Q: What does vdW-DF-cx give for Al4CuCo3 [Pmmm, no. 47] (on the lattice of Rh3CuAl4)?
A: The DOS near E_F (about ±0.2 eV) is 0.579 states/eV per atom, the spin polarisation of the electronic states near the Fermi level is 6.80 % and the maximum local spin moment is 0.405 Bohr magnetons.

Q: What does PBEsol+SOC give for LaY2RhPd2Al3 [Amm2]?
A: The DOS near E_F (about ±0.2 eV) is 0.705 states/eV per atom.

Task: estimate the r2SCAN result for Cu3Mo4 [Fmmm, no. 69] (+1.2% uniaxial strain along [001]).
Answer: DOS near E_F (about ±0.2 eV) 0.623 states/eV per atom, strain energy 0.907 meV/atom and σ_uniaxial (tensile > 0) 1.690 GPa

Task: estimate the HSE06 result for Nb3B4 [Immm, no. 71] (+2% biaxial strain in the (100) plane) (remark: doubtful: the k-mesh, or the interpolation on it, may be too coarse).
Answer: DOS near E_F (about ±0.2 eV) 0.265 states/eV per atom

Q: What does TPSS give for omega-phase titanium (-0.5% uniaxial strain along [0001]) (remark: doubtful: the average over energy may be far from the value at the Fermi level itself, and can even change the other way)?
A: The DOS near E_F (about ±0.2 eV) is 0.969 states/eV per atom.

Task: estimate the optB88-vdW result for VMo2S6 [C2/m, no. 12].
Answer: DOS near E_F (about ±0.2 eV) 0.354 states/eV per atom, spin polarisation of the electronic states near the Fermi level 31.09 % and maximum local spin moment 0.210 Bohr magnetons

Task: estimate the PBEsol result for Au2Ta [Immm, no. 71].
Answer: DOS near E_F (about ±0.2 eV) 0.429 states/eV per atom and mean carrier speed at the Fermi energy 4.576 10⁵ m/s

Task: estimate the r²SCAN+SOC result for Al4Ni5W [P4/mmm, no. 123] (-3% biaxial strain in the (001) plane).
Answer: DOS near E_F (about ±0.2 eV) 0.557 states/eV per atom

Q: What does TASK give for Pd3Sc2Y [P4/mmm, no. 123]?
A: The DOS near E_F (about ±0.2 eV) is 0.557 states/eV per atom.

Task: estimate the PBEsol result for Ru5Mo [Cmmm, no. 65].
Answer: DOS near E_F (about ±0.2 eV) 1.086 states/eV per atom

Task: estimate the HSE06 result for Ru3In2B2 [Cmmm].
Answer: DOS near E_F (about ±0.2 eV) 0.377 states/eV per atom

Q: What does OFR2 give for Cu2ThSb2 [P-3m1, no. 164]?
A: The DOS near E_F (about ±0.2 eV) is 0.112 states/eV per atom.

Task: estimate the vdW-DF3-opt2 result for Pd4Mo [I4/m, no. 87] (+3% biaxial strain in the (001) plane).
Answer: DOS near E_F (about ±0.2 eV) 0.808 states/eV per atom

Q: What does r2SCAN give for Ca3Y [Cmmm]?
A: The DOS near E_F (about ±0.2 eV) is 1.677 states/eV per atom, the mean carrier speed at the Fermi energy is 1.891 10⁵ m/s and the ΔE (vs. P4/nmm phase) is 55.23 meV/atom.

Task: estimate the TM result for TiIr2Al [Fm-3m].
Answer: DOS near E_F (about ±0.2 eV) 1.208 states/eV per atom and mean carrier speed at the Fermi energy 2.066 10⁵ m/s

Q: What does r2SCAN give for W2V2C3 [C2/m, no. 12] (on the lattice of V2Cr2C3)?
A: The DOS near E_F (about ±0.2 eV) is 0.488 states/eV per atom.

Q: What does r2SCAN give for purple plague (AuAl2) [Fm-3m] (-1% uniaxial strain along [110])?
A: The DOS near E_F (about ±0.2 eV) is 0.293 states/eV per atom, the mean carrier speed at the Fermi energy is 11.18 10⁵ m/s, the strain energy is 0.478 meV/atom and the σ_uniaxial (tensile > 0) is -0.986 GPa.

Task: estimate the SCAN result for B20 AlPt.
Answer: DOS near E_F (about ±0.2 eV) 0.185 states/eV per atom

Q: What does PBEsol give for PuGe2 [P6/mmm, no. 191] (remark: not the ground state)?
A: The DOS near E_F (about ±0.2 eV) is 2.436 states/eV per atom, the mean carrier speed at the Fermi energy is 1.165 10⁵ m/s, the spin polarisation of the electronic states near the Fermi level is 79.36 %, the G_VRH is 24.84 GPa, the Hill-averaged Young's modulus is 67.23 GPa and the c11 is 122.8 GPa.

Task: estimate the r2SCAN result for CoPd2Zn [P4mm].
Answer: DOS near E_F (about ±0.2 eV) 0.510 states/eV per atom, mean carrier speed at the Fermi energy 4.465 10⁵ m/s, spin polarisation of the electronic states near the Fermi level -27.15 %, maximum local spin moment 1.940 Bohr magnetons and local orbital moment on the most magnetic species 0.094 Bohr magnetons

Task: estimate the TM result for TaB3 [R-3m, no. 166].
Answer: DOS near E_F (about ±0.2 eV) 0.083 states/eV per atom

Task: estimate the LAK result for Ga2Pd2PtLa [Cmmm, no. 65].
Answer: DOS near E_F (about ±0.2 eV) 0.459 states/eV per atom

Task: estimate the r2SCAN result for AgMn4C2As [P-6m2, no. 187] (remark: doubtful).
Answer: DOS near E_F (about ±0.2 eV) 0.360 states/eV per atom

Q: What does PBEsol give for Ga2Lu6N [Fm-3m, no. 225]?
A: The DOS near E_F (about ±0.2 eV) is 0.768 states/eV per atom, the G_VRH is 49.00 GPa, the Hill-averaged Young's modulus is 120.8 GPa, the c11 is 133.4 GPa, the c12 is 46.00 GPa and the c44 is 52.87 GPa.